DFT results

formula & system & method & remark & result \\
\hline
SiO₂-on-Si₃N₄ structure & N atom (bonded to 2 Si at 1.63 Å with an angle of 121°; 3.8 Å from the defect's centre; 3.4 Å into the amorphous Si3N4 from the interface) at a Si dangling bond (backed by three N) with B in place of the Si (charge -2; 6.6 Å into the amorphous Si3N4 from the interface) in a stack & PBEsol ΔSCF on HSE06 geometries & atoms' shifts narrowly missed their lab check; one small model of the interface; its carriers may lie in a trap of the stack's own & core-level shift (CLS) of N 1s from its mean binding energy inside the pristine (defect-free) amorphous Si₃N₄ -3.04 eV; initial-state (IS) core-level shift ΔE_IS of N 1s, with the mean binding energy inside the defect-free amorphous Si₃N₄ taken as zero -2.95 eV; core-hole relaxation contribution to the N 1s chemical shift vs. the defect-free a-Si₃N₄ interior average -0.09 eV \\
diamond (carbon) & substitutional beryllium atom, charge 0, spin 1, about Cs symmetry, nucleus: C with 4 C at 1.54 Å, 4.45 Å from the atom with the most spin, mean of 2 alike & HSE06 hybrid DFT & - & smallest-magnitude principal value of the ¹³C hyperfine tensor 2.76 MHz; intermediate-magnitude principal value of the ¹³C hyperfine tensor 2.88 MHz; largest-magnitude principal value of the ¹³C hyperfine tensor 7.11 MHz; core-polarization contribution to the ¹³C isotropic hyperfine coupling constant -1.40 MHz \\
3C-carborundum & beryllium atom occupying a silicon lattice site, net spin moment: 1 μB for charge -1, 0 μB for charge -2 & HISS + one-dimensional multiphonon theory with HSE06 coupling & from an extrapolated curve; other routes probably dominate; such values missed their lab check badly, and real capture can be far faster & σ_p(T = 300 K) for direct multiphonon capture of a hole at a defect of charge -2 5e-15 cm² \\
(111) face of bare nickel & ordered monolayer of the phosphonic acid C18H39O3P (R-PO(OH)2 → RPO3H* + ½ H2, R = octadecyl), areal density 3.21 nm⁻², 1-molecule supercell & rev-vdW-DF2 & this kind of calculation missed its lab check & adlayer thickness from the outermost atom of the uncoated surface to that of the adsorbates, disregarding hydrogen 15.7 Å \\
Cl-covered m-HfO₂(1̄11) surface with 2.3 nm⁻² terminal and 6.9 nm⁻² bridging Cl & surface Hf atom (bonded to 4 O and 3 Cl, and to F of the adsorbate; 2.0 Å below the adsorbate-free surface's top heavy atom) beside reacted HF (split into F (on Hf) and H (on Cl)), areal coverage of 0.76 per square nanometer & r2SCAN on r2SCAN+rVV10 geometries & other products may be lower & ground-state q_Bader(Hf) 2.61 e; net Bader charge of the core-ionized hafnium atom, core-hole charge included 2.71 e \\
homogeneous gas reaction WOF₄ + SiF₂ → WO(SiF₃)F₃ (bond insertion) & - & ωB97X-D3(BJ) & - & entropy of reaction at 298 K and 1 bar -153.9 J/(mol K); zero-point energy correction to the reaction enthalpy 7.5 kJ/mol \\
the reaction MoH2Cp2* → MoHCp2* + H* on Si-terminated Mo5Si3(110) & - & r2SCAN+rVV10//rev-vdW-DF2 & the same calculation in rev-vdW-DF2 missed its lab check & transition-state energy relative to the adsorbed reactant 0.25 eV; transition-state energy relative to the gas-phase reactant -1.46 eV \\
hydroxylated (0001) slab of wurtzite ZnO (bridging OH: 5.6 nm⁻²) & Cl atom (bonded to Cl) of intact adsorbed Cl2, areal coverage of 0.92 per square nanometer & PBEsol ΔSCF on r2SCAN+rVV10 geometries & not checked against measurements; the slab has an unscreened polarization field; partly dissociated, with a bond stretched by over 18%; at best metastable, as a reacted form is lower; a bond of the surface opens; less sure, as electrons probably drifted into a level that the hole pulls down & Cl 2p3/2 core-level shift (CLS) from Cl bonded to Cl in the free Cl₂ molecule -5.97 eV \\